First-principles data

Ba₅Hg in No. 12 / r2SCAN / calculated Eg: 0.00 eV
ZrCoGa in No. 189 / r2SCAN / plasma energy: 2.49 eV / root mean square (RMS) electron velocity on the Fermi surface: 2.48 ×10⁵ m/s / λ × ρ0: 21.7 ×10⁻¹⁶ Ω m² / minimum plasma frequency: 2.08 eV / Drude plasma energy (maximum over directions): 3.16 eV / resistivity scaling figure of merit ρλ for the best axis: 15.1 ×10⁻¹⁶ Ω m²
LiBeSb in No. 186 / r2SCAN / me* in the ab plane: 0.26 m₀ / electron effective mass along c: 1.4 m₀
CoPtZn₂ in No. 225 / r2SCAN (remark: metallic, and in good metals electrons carry most of the heat) / B/G ratio: 2.97 / longitudinal acoustic velocity: 4.40 km/s / transverse elastic wave velocity vt: 2.12 km/s / Debye-averaged speed of sound: 2.39 km/s / Debye temperature TD: 300 K / minimal lattice thermal conductivity (k_min): 0.86 W m⁻¹ K⁻¹
Ba₂PdScO₆ in No. 225 / r2SCAN / atomic volume: 13.5 Å3/atom
La₃MnNi₈ in No. 160 / r2SCAN / atomic volume: 15.3 Å3/atom
FrTbZnSe₃ in No. 63 / r2SCAN+rVV10 / ΔE(VB1–VB2): 0.05 eV
Ba2YNbO6 in I4/m / r2SCAN shifted to the HSE06 gap / optical absorption edge at 1 μm⁻¹ (direct transitions only): 4.81 eV / calculated absorption onset relative to the band gap: 0.21 eV / optical absorption edge at 10 μm⁻¹ (direct transitions only): 5.00 eV / α at 589 nm (direct transitions only): 0.00 per μm / theoretical maximum power conversion efficiency of a 0.5 μm thick solar cell from direct absorption: 0.0 %
Fe₂Pt₈Cu in No. 12 / r2SCAN / EFG Vzz (Fe): -1.20 ×10²¹ V/m² / iron electric field gradient (EFG) asymmetry parameter: 0.18 / EFG Vzz (Cu): 0.42 ×10²¹ V/m² / copper electric field gradient (EFG) asymmetry parameter: 0.58 / Cu quadrupolar coupling constant CQ (absolute value): 2.24 MHz / highest zero-field quadrupole resonance frequency of the Cu nuclei: 1.18 MHz
MgAu2Al in P4/mmm / r2SCAN / ρ × λ (worst axis): 9.79 ×10⁻¹⁶ Ω m²
CuAlCl₅ in No. 15 / r2SCAN+rVV10 / E_above_hull: 89 meV atom⁻¹ / atomization energy per atom: 3.38 eV atom⁻¹ / density ρ: 2.61 g/cm3
TlHSeO₃ in No. 2 / r2SCAN / EFG Vzz (Tl): -5.05 ×10²¹ V/m² / thallium electric field gradient (EFG) asymmetry parameter: 0.64 / EFG Vzz (H): 2.73 ×10²¹ V/m² / hydrogen electric field gradient (EFG) asymmetry parameter: 0.14 / H quadrupolar coupling constant CQ (absolute value): 0.189 MHz / highest zero-field quadrupole resonance frequency of the H nuclei: 0.148 MHz
NbV₂Rh in No. 40 / r2SCAN / elastic stiffness C44: 140 GPa / elastic stiffness C55: 81.7 GPa / elastic stiffness C66: 82.7 GPa
Nb₃AsS₃ in No. 176 / r2SCAN / ⟨q_Bader⟩(Nb): 1.42 e / ⟨q_Bader⟩(As): -1.18 e / ⟨q_Bader⟩(S): -1.03 e
Y₄Cu₃Bi₈ in No. 115 / r2SCAN+rVV10 / average volume of yttrium atoms by Bader partitioning: 17.2 Å^3 / average volume of copper atoms by Bader partitioning: 16.4 Å^3 / average volume of bismuth atoms by Bader partitioning: 33.2 Å^3
Fe₃Sb(PO₄)₆ in No. 146 / r2SCAN+U / plasma energy: 0.51 eV / root mean square (RMS) electron velocity on the Fermi surface: 0.81 ×10⁵ m/s / λ × ρ0: 169 ×10⁻¹⁶ Ω m² / minimum plasma frequency: 0.33 eV / Drude plasma energy (maximum over directions): 0.75 eV / resistivity scaling figure of merit ρλ for the best axis: 84.6 ×10⁻¹⁶ Ω m²
Rb₃Ba₂PaTe₆ in No. 12 / r2SCAN+rVV10 / ΔHf: -1.54 eV atom⁻¹
La₂PdGa₃ in No. 194 / r2SCAN / intensity reflection coefficient at 450 nm: 59 % / intensity reflection coefficient at 550 nm: 62 % / intensity reflection coefficient at 633 nm: 61 % / intensity reflection coefficient at 650 nm: 60 %
CrMn2B4 in Immm / r2SCAN / intensity reflection coefficient at 450 nm: 49 % / intensity reflection coefficient at 550 nm: 53 % / intensity reflection coefficient at 633 nm: 53 % / intensity reflection coefficient at 650 nm: 53 %
Sr₃Ru₄Sn₄ in No. 217 / r2SCAN / density of states at the Fermi level: 0.67 per eV per atom
Cd₂FeIrO₆ in No. 14 / r2SCAN+U / calculated Eg: 0.10 eV
Pd₄Ag₃Bi₂ in No. 164 / r2SCAN / average volume of palladium atoms by Bader partitioning: 17.8 Å^3 / average volume of silver atoms by Bader partitioning: 17.0 Å^3 / average volume of bismuth atoms by Bader partitioning: 20.5 Å^3
Ta₄CoZn in No. 124 / r2SCAN / intensity reflection coefficient at 450 nm: 51 % / intensity reflection coefficient at 550 nm: 56 % / intensity reflection coefficient at 633 nm: 58 % / intensity reflection coefficient at 650 nm: 59 %
MgIn2S4 in P4122 / r2SCAN / E_above_hull: 0.0 meV atom⁻¹ / atomization energy per atom: 3.66 eV atom⁻¹ / density ρ: 4.07 g/cm3 [measured: MgIn2S4 (spinel, Fd-3m): density = 4.132 g/cm³ (X-ray density)]
Na₃PrCl₆ in No. 146 / r2SCAN+rVV10 / atomic volume: 26.5 Å3/atom
BaAg₂In₂ in No. 139 / r2SCAN / average volume of barium atoms by Bader partitioning: 28.6 Å^3 / average volume of silver atoms by Bader partitioning: 26.8 Å^3 / average volume of indium atoms by Bader partitioning: 26.4 Å^3
MnScN₂ in No. 12 / r2SCAN shifted to the HSE06 gap / index of refraction along b at a wavelength of 589 nm: 3.44 / n(589 nm) at 39° from c: 3.45 / refractive index at 589 nm for light polarized at 23° to a: 3.87
RhIr₂Cu in No. 99 / r2SCAN / atomic volume: 13.5 Å3/atom
BaCu₂Sb₂ in No. 139 / r2SCAN / position of the reflectivity dip: 400 nm / dip reflectance: 40 %
RuPSe in No. 14 / r2SCAN shifted to the HSE06 gap / index of refraction along b at a wavelength of 589 nm: 3.98 / n(589 nm) at 12° from c: 4.31 / refractive index at 589 nm for light polarized at 10° to a: 5.13
RbLiAc₂O₄ in No. 63 / r2SCAN / ΔHf: -2.84 eV atom⁻¹
erythrite (Co₃(AsO₄)₂·8H₂O) / r2SCAN+U+rVV10 / As 4p PDOS per atom integrated over occupied states: 1.2 / centroid of the occupied As 4p PDOS (E_VBM = 0): -5.52 eV / O 2p PDOS per atom integrated over occupied states: 5.0 / centroid of the occupied O 2p PDOS (E_VBM = 0): -4.17 eV